Calculated properties

Crystal	System	Functional	Remark	Result
Si-N cleavage reaction in silicon nitride wet etching by aqueous HF2⁻ (model cluster SiF3-NHSiH3)	4 further explicit waters, etchant at 1 mol/L, associative path	r2SCAN-D4/SMD//B3LYP-D4	this method missed its lab check; in ωB97M-V/SMD it lies below a neighboring minimum, so is no barrier from that side	Gibbs free energy of the first transition state (Si-F bond formation and H transfer) relative to the separated reactants at 25 °C 22.6 kJ/mol; ΔG(separated reactants → TS2) at 25 °C (H transfer) -12.5 kJ/mol; relative Gibbs energy of the third transition state (Si-O bond formation, 25 °C, separated reactants = 0) -13.9 kJ/mol
Si-O bond breaking by F⁻(aq) in SiO2 modeled as a SiF3-OSiH3 cluster	no further explicit waters, etchant at 1 mol/L, associative path	ωB97M-V/SMD//B3LYP-D4	this method missed its lab check; the vibrations don't confirm a saddle; with so few waters the separated reactants lie too high, so the etchant seems too reactive	ΔG of TS1 for Si-F bond formation at 25 °C with respect to the separate reactants 18.1 kJ/mol
oxidation by aqueous ClO⁻ of the Ge–Ge bond in germanium modeled as a GeH(OH)2–GeH3 cluster	3 further explicit waters, etchant at 1 mol/L, multistep oxidation	ωB97M-V/SMD//B3LYP-D4	this method missed its lab check; no saddle was found, so a constrained structure stands in for it; in ωB97M-V/SMD it lies below a neighboring minimum, so is no barrier from that side	ΔG of TS1 for Ge-O bond formation at 25 °C with respect to the separate reactants 32.6 kJ/mol
Si–Si bond rupture in aqueous medium with NH2O⁻ as the etching species (silicon represented by the cluster SiHF2–SiH3)	3 further explicit waters, etchant at 1 mol/L, associative path	PBE0-D3(BJ)/SMD//B3LYP-D4	this method missed its lab check; no saddle was found, so a constrained structure stands in for it	ΔG of TS1 for Si-O bond formation at 25 °C with respect to the separate reactants 26.5 kJ/mol
Si-H scission by NH2O⁻ (aq., Si(GeH3)3-H cluster for SiGe)	3 further explicit waters, etchant at 1 mol/L, associative path	LC-ωPBE-D3(BJ)/SMD//B3LYP-D4	this method missed its lab check; the vibrations don't confirm a saddle	ΔG of TS1 for Si-O bond formation at 25 °C with respect to the separate reactants 38.1 kJ/mol
Si–Si bond scission in SiF3-Si(SiH3)(GeH3)2 (SiGe cluster model) by aqueous F⁻	3 further explicit waters, etchant at 1 mol/L, associative path	ωB97M-V/C-PCM//B3LYP-D4	this method missed its lab check; no saddle was found, so a constrained structure stands in for it	ΔG of TS1 for Si-F bond formation at 25 °C with respect to the separate reactants 33.9 kJ/mol
Si–Si bond breaking by F⁻ attack on SiH(SiH3)2-SiH3 in water (cluster model for Si)	3 further explicit waters, etchant at 1 mol/L, associative path	ωB97M-V/C-PCM//B3LYP-D4	this method missed its lab check; no saddle was found, so a constrained structure stands in for it; in ωB97M-V/SMD it lies below a neighboring minimum, so is no barrier from that side	ΔG of TS1 for Si-F bond formation at 25 °C with respect to the separate reactants 52.1 kJ/mol; Gibbs free energy of TS2 (Si–Si bond cleavage) relative to the separated reactants at 25 °C 99.7 kJ/mol
Hf-O bond breaking by H3PO4(aq) in HfO2 modeled as a Hf(OH)3-OHf(OH)3 cluster	1 further explicit water, etchant at 1 mol/L, a path on which the metal first binds the new group	r2SCAN-D4/SMD//B3LYP-D4	this method missed its lab check; in ωB97M-V/SMD it lies below a neighboring minimum, so is no barrier from that side; includes the metal's uptake of water; the metal may hold too few waters; forms with a further bridge, which can be much lower, were left out	ΔG of TS1 for Hf-O bond formation at 25 °C with respect to the separate reactants -55.8 kJ/mol
Si-N cleavage reaction in silicon nitride wet etching by aqueous OH⁻ (model cluster SiF3-NHSiH3)	4 further explicit waters, etchant at 1 mol/L, associative path	ωB97M-V/C-PCM//B3LYP-D4	this method missed its lab check; the vibrations don't confirm a saddle	Gibbs free energy of the first transition state (Si-O bond formation and H transfer) relative to the separated reactants at 25 °C 22.5 kJ/mol
Ga–N bond oxidation in Ga(OH)2(H2O)-NH2 (GaN cluster model) by aqueous H2O2	3 further explicit waters, etchant at 1 mol/L, multistep oxidation	ωB97M-V/SMD//B3LYP-D4	this method missed its lab check; includes the metal's uptake of water; the metal may hold too few waters	G_rel of the 1st TS (Ga–O formation with 2-fold H transfer, 25 °C, separated reactants as reference) 56.3 kJ/mol
Si-Si oxidation by ClO⁻(aq) at Si(OH)F-Si (edge of H-passivated Si10 cage, Si(100) cluster model)	3 further explicit waters, etchant at 1 mol/L, multistep oxidation	PBE0-D3(BJ)/SMD//B3LYP-D4	this method missed its lab check; no saddle was found, so a constrained structure stands in for it	ΔG of TS1 for Si-O bond formation at 25 °C with respect to the separate reactants 34.7 kJ/mol
the aqueous cleavage of the Ga-As bond of GaCl2(H2O)-AsH2 (a cluster model of GaAs) by HBr	3 further explicit waters, etchant at 1 mol/L, its parts already together, a path on which the metal first binds the new group	ωB97M-V/SMD//B3LYP-D4	this method missed its lab check; includes the metal's uptake of water; the metal may hold too few waters	Gibbs free energy of the first transition state (Ga–Br formation, Ga–O cleavage and H transfer) relative to the separated reactants at 25 °C 38.5 kJ/mol; ΔG for forming the first intermediate, with the bond unbroken and a new non-water ligand on the metal, from the separate reactants at 25 °C -6.2 kJ/mol; ΔG(separated reactants → TS2) at 25 °C (H transfer) 38.7 kJ/mol
the aqueous oxidation of the Si-Si bond of SiF3-SiH2BH3⁻ (a cluster model of boron-doped silicon) by peracetic acid	3 further explicit waters, etchant at 1 mol/L, multistep oxidation	ωB97M-V/C-PCM//B3LYP-D4	this method missed its lab check; in ωB97M-V/SMD it lies below a neighboring minimum, so is no barrier from that side	Gibbs free energy of the first transition state (Si-O bond formation and H transfer) relative to the separated reactants at 25 °C 57.0 kJ/mol
attack by H2O2, with retention of its O–O bond, that ruptures the Ge–O bond of a Ge(OGeH3)(OH)2-OGeH3 cluster representing GeO2 in aqueous medium	3 further explicit waters, etchant at 1 mol/L, associative path	LC-ωPBE-D3(BJ)/SMD//B3LYP-D4	this method missed its lab check	Gibbs free energy of the first transition state (Ge-O bond formation and H transfer) relative to the separated reactants at 25 °C 61.4 kJ/mol; G(first intermediate, adduct) − G(separated reactants) at 25 °C 55.8 kJ/mol; ΔG(separated reactants → TS2) at 25 °C (H transfer) 60.4 kJ/mol; ΔG(TS3, Ge–O cleavage) vs. separated reactants at 25 °C 54.1 kJ/mol
the aqueous cleavage of the Sn-O bond of Sn(OH)3-OSn(OH)3 (a cluster model of SnO2) by F⁻	4 further explicit waters, etchant at 1 mol/L, a path on which the metal first binds the new group	ωB97M-V/C-PCM//B3LYP-D4	this method missed its lab check; includes the metal's uptake of water; the metal may hold too few waters; forms with a further bridge, which can be much lower, were left out	ΔG of TS1 for Sn-F bond formation at 25 °C with respect to the separate reactants -87.9 kJ/mol; G_rel of the intermediate after coordination of a new non-water ligand to the metal and before bond cleavage (25 °C, reference: separated reactants) -152.0 kJ/mol; ΔG of TS2 vs. separated reactants (Sn–O cleavage, 25 °C) -106.4 kJ/mol; Gibbs free energy change from the separated reactants to the product complex at 25 °C -129.2 kJ/mol
the aqueous cleavage of the Si-N bond of SiF3-NHSi(CH3)3 (a cluster model of SiCN) by HF2⁻	3 further explicit waters, etchant at 1 mol/L, associative path	LC-ωPBE-D3(BJ)/SMD//B3LYP-D4	this method missed its lab check; in ωB97M-V/SMD it lies below a neighboring minimum, so is no barrier from that side	Gibbs free energy of the first transition state (Si-F bond formation and H transfer) relative to the separated reactants at 25 °C 35.9 kJ/mol